Calculated properties

Within r2SCAN on r2SCAN+rVV10 geometries, intact adsorbed ZrCp(NMe2)3 on dehydrated amorphous SiO2 surface exposing strained silicon atoms and bearing 1.4 free OH groups per square nanometer (adsorbate coverage of 0.69 per nm²) (remark: one small patch, and a learned potential made the glass; the surface is metastable, as it has a lower form; partly dissociated, with a bond stretched by over 18%; at best metastable, as a reacted form is lower) is found to have a ΔE_vac relative to the adsorbate-free surface of -1.62 eV.

The Ge_Zr–Mg_Zr pair in monoclinic zirconia (lowest-energy configuration for each charge state) was studied in hybrid DFT (HSE06) (remark: not checked against measurements), where its lowest eigenvalue of the elastic dipole tensor in charge state -2, with the Fermi level at the VBM (positive for lattice expansion) equals -13.8 eV, its P_2 (principal elastic dipole components ordered P_1 ≤ P_2 ≤ P_3, positive = expansive), q = -2, E_F = E_VBM equals -4.0 eV and its P_1 in the -2 charge state for E_F = E_v (elastic dipole principal values ordered P_1 ≥ P_2 ≥ P_3, positive for dilatation of the crystal) equals 3.0 eV.

Within DFT (r2SCAN), an O atom (bonded to 3 Ga at 1.84 to 1.91 Å) in amorphous Ga-Zn-O with Ga:Zn = 2:1 (quenched, defect-free, sample ID 8) (remark: such values missed their lab check; a learned potential made the glass) is found to have an electric quadrupole coupling constant C_Q of the O-17 nucleus of 5.20 MHz and an electric-field-gradient (EFG) asymmetry η of 0.51.

Within DFT (r2SCAN), Os solute in vanadium nitride (VN) (space group P-6m2, #187) (Δμ_i ≤ 0 and vacancy E_f ≥ 0 as the only bounds on the rich limits, no limits from other compounds) (remark: not checked against measurements) is found to have an equilibrium activation energy for diffusion by the interstitial mechanism, relative to its most stable site (V-rich limit) of 10.54 eV and an equilibrium activation energy for diffusion by the interstitial mechanism, relative to its most stable site (N-rich limit) of 13.25 eV.

Lu_Hf in o-hafnium oxide (space group Pca21, #29) (charge +1, spin 1, about C1 symmetry, nucleus: Hf with 7 O at 2.02 to 2.18 Å, 3.13 Å from the atom with the most spin) was studied in PBEsol on HSE06 geometries (remark: a lower, rearranged state exists; the electron may be partly the host's own; the isotropic part lacks core polarization), where its isotropic hyperfine coupling constant of ¹⁷⁷Hf equals -10.9 MHz and its axial part (A∥ − A_iso)/2 of the ¹⁷⁷Hf hyperfine tensor equals 0.28 MHz.

Within PBEsol on HSE06 geometries, Co_Ti in tetragonal strontium titanate (charge +1, spin 1, about C1 symmetry, nucleus: Sr with 12 O at 2.66 to 2.87 Å, 3.33 Å from the atom with the most spin, mean of 3 alike) (remark: a lower, rearranged state exists; some of the distortion may be the host's own; the isotropic part lacks core polarization) is found to have a strontium-87 Fermi-contact hyperfine coupling of -0.99 MHz and an axial part (A∥ − A_iso)/2 of the ⁸⁷Sr hyperfine interaction of -0.31 MHz.

Within optB86b-vdW on r2SCAN geometries, Be diffusion by exchange with a vacancy in osmium (Os) (space group P63/mmc, #194) (substitutional on the Os site, paired with V_Os) (remark: the same calculation in r2SCAN missed its lab check on differences between solutes) is found to have an activation energy for diffusion including vacancy formation, thermal equilibrium vacancies of 5.35 eV and a Q at fixed vacancy concentration of 2.04 eV.

Within RPBE + defect scattering theory, the O_i–V_Al pair in Al2Y (space group Fd-3m, #227) (remark: not checked against measurements) is found to have a residual resistivity per atomic percent in the dilute limit of 46.2 μΩ cm per at.%.

Within hybrid DFT (HSE06), interstitial O near the interface of SiO2 on Si0.5Ge0.5(001) strained to Si (2.4 Å into the amorphous SiO2 from interface 1, bonded to 2 Si at charge 0, bonded to 2 Si at charge -2) (remark: one site in one model; the defect moves or rebonds away from this site; its depth differs with its charge) is found to have a total spin moment in charge state -1 of 1 μB, a shortest bond distance from the O atom, to a neighbouring Si, charge state -1 of 1.579 Å, a q_IAO(O), charge state -1 of -0.90 e and a highest Hirshfeld atomic spin density, on O, q = -1 of 0.81 μB.

Within DFT (r2SCAN), an O atom (bonded to 1 In and 2 Ga; 3.76 Å from the defect) at interstitial H (charge +1; as a hydroxyl; nearest metals Ga at 2.4 Å, Zn at 2.6 Å, Ga at 2.7 Å, Ga at 3.3 Å and In at 3.4 Å) in amorphous 1:2:1 indium-gallium-zinc oxide (remark: not checked against measurements; a learned potential made the glass; without the cell's charged background, about 0.2 eV higher per unit of positive charge; with the core hole its sign may differ) is found to have an initial-state chemical shift of the O 1s binding energy from its mean in the defect-free film of 0.81 eV and an initial-state chemical shift of the O 1s XPS binding energy from the same atom's defect-free value of 0.23 eV.

the dissociation of aqueous [As(C3H3O4)(OH)2] into H⁺ and [As(C3H2O4)(OH)2]⁻ (ligand, in any protonation state: malonate) was studied in ωB97M-V/SMD//B3LYP-D4 with no outer waters and a literature proton hydration energy (remark: this method missed its lab check; the method's mean absolute error on like measurements is 4.1 log units), where its −log₁₀ K_a (T = 25 °C) equals 5.3 and its Δ_rG° at 25 °C equals 30.4 kJ mol⁻¹.

Within hybrid DFT (HSE06), the O_As–Se_As pair in zinc-blende gallium arsenide (space group F-43m, #216) (charge +1, spin 1/2, about Cs symmetry, nucleus: As with 4 Ga at 2.44 to 2.46 Å, 2.46 Å from the atom with the most spin, mean of 2 alike) (remark: this charge is never the stable one) is found to have a C_Q(⁷⁵As) of 26.9 MHz, an EFG asymmetry (V_xx − V_yy)/V_zz of 0.43, a site spin magnetisation (Voronoi-cell integration) of 0.085 electrons, a site-projected net spin of s character (PAW sphere) of 0.005 electrons, a p-orbital spin population in the atom's PAW sphere of 0.039 electrons and a d-orbital spin population in the atom's PAW sphere of 0.002 electrons.

The band of the W-Cl stretch of Cl bonded to W (one mode per cell) at the reacting site after the step WCl5 → WCl4* + Cl* on bare Ru(0001) (1.0 nm² cell) was studied in DFT-PBEsol (remark: other bonds also changed, which the equation doesn't show; the product may have lower forms), where its average bond length for the stretching mode equals 2.311 Å.

Within RPBE, Ti2AlC (space group P63/mmc) (MAX-phase structure, in tension along [10-10], other stresses relaxed) (remark: the same calculation in r2SCAN missed its lab check; in r2SCAN an instability sets in before the peak) is found to have an ideal tensile strength (first maximum of the true stress) of 26.7 GPa.

Within HSE06 on r2SCAN+rVV10 geometries, 4-layer GaSe with AbbA CaaC AccA CbbC stacking (stacking sequence read from the bottom up, capital letters denote anions) (remark: not checked against measurements) is found to have a valence band edge relative to the vacuum level above the top surface (at 0.08 of the distance from Γ to M) of -5.744 eV, a layer 1 contribution to the VBM (layers counted from the bottom) of 14 %, a layer 2 contribution to the VBM (layers counted from the bottom) of 36 %, a layer 3 contribution to the VBM (layers counted from the bottom) of 36 %, a layer 4 contribution to the VBM (layers counted from the bottom) of 14 % and a zone-center conduction-band minimum (CBM) measured from the upper-surface vacuum level of -3.609 eV.

Within HSE06 on r2SCAN+rVV10 geometries, Mn-doped wurtzite ZnO with Mn on 8.33% of cation sites (zero pressure, one Zn44Mn4O48 SQS) (remark: this method missed its lab check; a structure has almost no gap, so the k-mesh may be too coarse) is found to have a calculated electronic band gap (counting any defect levels) of 1.6 eV.

Within B2GP-PLYP-D3(BJ)//ωB97X-D3(BJ), the gas-phase dissociation ScEt3 → ScEt2 + C2H5 (remark: not checked against measurements) is found to have a bond dissociation energy at 0 K of 2.90 eV.

The etch step (*Si)2(*SiBr)SiBr + H2O(g) + H2O(g) → (*Si)2(*SiBr)Si(OH) + HBr(g) + H2O(g) (H2O replacing Br, with a second H2O as the proton's relay) on Si(100)(2×1) with two Br atoms per dimer (one on each Si) (simulation box with 1.18 nm² in-plane area) was studied in transition-state theory on r2SCAN+rVV10 (remark: this method missed its lab check on barriers; the products lie above the transition state), where its log₁₀ of the surface reaction rate constant k (s⁻¹) from the adsorbed state at 25 °C equals 0.4, its log₁₀ of the surface reaction rate constant k (s⁻¹) from the adsorbed state at 250 °C equals 3.5 and its log₁₀ of the surface reaction rate constant k (s⁻¹) from the adsorbed state at 600 °C equals 5.0.

Within r2SCAN ΔSCF, an N atom (bonded to 5 Ti at 2.07 to 2.20 Å; 3.1 Å from the defect's centre; in the electrode's outer plane) at N on O's site (1.9 Å into the amorphous Al2O3 from the electrode's outer plane) in a stack of amorphous Al2O3 between TiN(001) electrodes with 5.2 more O per nm² (remark: atoms' shifts narrowly missed their lab check; one small model of the interface; the stack has a lower, rebuilt form) is found to have an E_B(N 1s, with defect) − E_B(N 1s, same atom without defect) of -0.15 eV.

Sc diffusion by exchange with a vacancy in nickel monosilicide (NiSi) (space group Pnma, #62) (substitutional on the Ni site, paired with a Ni vacancy, b < a < c setting) was studied in DFT (r2SCAN) (remark: not checked against measurements; an upper bound; activation energies built on it missed their lab check), where its migration energy along [010] equals 2.56 eV, its upper bound on the migration barrier for three-dimensional diffusion equals 3.12 eV and its maximum saddle-point energy of the dopant-moving jumps, with the lowest dopant–vacancy pair as zero equals 0.82 eV.

Within HSE06+D3(BJ), the sulfur vacancy with added NH near the interface of amorphous HfO2 on monolayer MoS2 (distance to interface 1 = 1.5 Å, in 1L-MoS2) (remark: one site in one model; the passivant doesn't stay bonded at the defect) is found to have a total spin moment in charge state +1 of 1 μB and a highest Hirshfeld atomic spin density, on N, q = +1 of 0.25 μB.

Within ωB97X-D3(BJ), the transition state of the gas-phase oxidative addition Ir(Me-amd)(CO) + CH3CH2I → Ir(Me-amd)(C2H5)I(CO) (singlet path; Me-amd: N,N'-dimethylacetamidinate) is found to have an imaginary frequency ν‡ (absolute value) of 343 1/cm and a Σq_Hirshfeld (atoms of reactant 1) of -0.15 e.

N_i in β-gallium oxide (space group C2/m, #12) (1 × 10²⁰ cm⁻³ neutral defects, each with 1 unpaired spin) was studied in r2SCAN + T-matrix and Boltzmann transport (remark: this method missed its lab check; leaves out scattering by the defect's spin or reorientation), where its mean inverse phonon lifetime at 1.5 THz from defect-induced force-constant changes alone equals 1.1 ns⁻¹, its mean inverse phonon lifetime at 2 THz from defect-induced force-constant changes alone equals 4.5 ns⁻¹, its mean inverse phonon lifetime at 3 THz from defect-induced force-constant changes alone equals 38 ns⁻¹, its mean inverse phonon lifetime at 4 THz from defect-induced force-constant changes alone equals 58 ns⁻¹ and its mean inverse phonon lifetime at 6 THz from defect-induced force-constant changes alone equals 68 ns⁻¹.

Within HISS + one-dimensional multiphonon theory with HSE06 coupling, Hg on Al's site in alpha-Al2O3 (space group R-3c) (net spin 1 μB at charge 0 and 0 μB at charge -1) (remark: from an extrapolated curve; other routes probably dominate; such values missed their lab check badly, and real capture can be far faster) is found to have a direct non-radiative multiphonon capture cross-section for holes at room temperature, defect initially in charge state -1 of 4.5e-19 cm².